{"compound": "V2SiTe4", "space_group": "P21/c", "method": "DFT-HSE06", "calculated band gap E_g [eV]": 1.20}
{"compound": "La2Nb3O8S2", "space_group": "Pnnm", "method": "DFT-HSE06", "calculated band gap E_g [eV]": 1.53}
{"compound": "NiPdSe4", "space_group": "P2/m", "method": "DFT-HSE06", "calculated band gap E_g [eV]": 0.00}
{"compound": "La5MgIn4", "space_group": "P4/mmm", "method": "DFT-r2SCAN", "calculated band gap E_g [eV]": 0.00}
{"compound": "C6H12N6O10Zn", "space_group": "P-1", "method": "GW (G0W0@r²SCAN)", "calculated band gap E_g [eV]": 5.55}
{"compound": "Mg5NiO6", "space_group": "C2/m", "method": "DFT-HSE06", "calculated band gap E_g [eV]": 5.64}
{"compound": "CaBi3O4Br3", "space_group": "I4mm", "method": "DFT-HSE06", "calculated band gap E_g [eV]": 1.80}
{"compound": "La4ZnSe2S", "space_group": "P2/m", "method": "DFT-HSE06", "calculated band gap E_g [eV]": 0.00}
{"compound": "CsK2LaV2O8", "space_group": "P21/m", "method": "DFT-HSE06", "calculated band gap E_g [eV]": 5.33}
{"compound": "Pr2Pd2O7", "space_group": "Fd-3m", "method": "DFT-HSE06", "remark": "4f levels left out", "calculated band gap E_g [eV]": 2.12}
{"compound": "LiIn2GaI4", "space_group": "P2/m", "method": "DFT-HSE06", "calculated band gap E_g [eV]": 1.37}
{"compound": "C8H20Br2CoN4O4", "space_group": "P21/c", "method": "DFT-HSE06", "calculated band gap E_g [eV]": 4.07}